With transition-state theory on RPBE//r2SCAN+rVV10, we obtain for the etch step *Al + *OH + HBr(g) → *Al-Br + H2O(g) (HBr turning OH into H2O) on OH/H2O-terminated AlN(0001) (3:1 ratio, all topmost Al sites occupied) (1.00 nm² surface cell) (remark: not checked against measurements; a higher saddle may lie on the way; other bonds change too; the polar slab has an unscreened field; the products lie above the transition state; the saddle covers only a later part of the step; the saddle may be that of another motion; the surface is metastable, as it has a lower form) a base-10 logarithm of the reaction rate in s⁻¹ per unoccupied site, starting from the gaseous reactant at 1 Torr and 250 °C of -1.6, a base-10 logarithm of the reaction rate in s⁻¹ per unoccupied site, starting from the gaseous reactant at 1 Torr and 600 °C of -0.5, a log10(k/s⁻¹) for barrier crossing from the start of the reaction path at 25 °C of 4.2 and a log10(k/s⁻¹) for barrier crossing from the start of the reaction path at 250 °C of 7.6.